Calculated properties

Formula & Symmetry & Case & Functional & Remark & Result \\
\hline
Fe-Ir-Al compound FeIr$_{4}$Al$_{5}$ & P4/mmm & - & DFT-r2SCAN & - & ΔE$_{f}$ -0.89 eV atom⁻¹ \\
K$_{2}$Fe$_{4}$O$_{7}$ (potassium iron oxide) & P$\bar{3}$1m & - & r2SCAN+U & - & ΔE$_{f}$ -1.77 eV atom⁻¹ \\
NdCdAsO & P4/nmm & - & r2SCAN+rVV10 & - & D$_{calc}$ 7.28 g/cc; energy relative to competing phases -54 meV atom⁻¹ \\
Mg-Fe-Rh compound Mg$_{4}$FeRh$_{5}$ & P4/mmm & - & DFT-r2SCAN & - & shear modulus 74 GPa; elastic modulus (E) 189 GPa \\
Y-Sn compound YSn$_{2}$ & Cmcm & (151) facet & DFT-r2SCAN & perhaps lowered by a distortion & surface energy 0.87 J/m^2 \\
Nd3AlO6 & Cmc21 & - & DFT-r2SCAN & - & bulk modulus B 139 GPa \\
ScTi$_{4}$Se$_{8}$ (scandium titanium selenide) & C2 & - & DFT-r2SCAN & - & largest local moment 0.78 μ_B; net magnetization 0.00 T; magnitude of the spin polarisation of the Fermi-level density of states 0.00 %; energetic preference for ferromagnetism over the lowest-lying alternative ordering -17 meV per magnetic atom \\
V$_{3}$BO$_{6}$(111) & Pnma & - & DFT-r2SCAN & - & surface energy 1.62 J/m^2 \\
ordered In₀.₇₅Al₀.₂₅Bi(310) surface & P4̄3m & - & r2SCAN+rVV10 & perhaps lowered by a distortion & surface energy 0.45 J/m^2 \\
Ba$_{2}$Ta$_{2}$O$_{7}$ (barium tantalum oxide) & Cmcm & - & r2SCAN+rVV10 & - & magnetic moment per atom 0.00 μ_B/atom \\
ThSbTe & P4/nmm & - & anisotropic Eliashberg theory in r2SCAN & - & r2SCAN superconducting critical temperature from the anisotropic Eliashberg equations 0.2 K \\
cubic hafnium pyrovanadate & Pa$\bar{3}$ & - & r2SCAN+U & - & bulk modulus B 78 GPa \\